Task: estimate the DFT-HSE06 result for Mg2SSe in I-42d.
Answer: calculated energy band gap 3.99 eV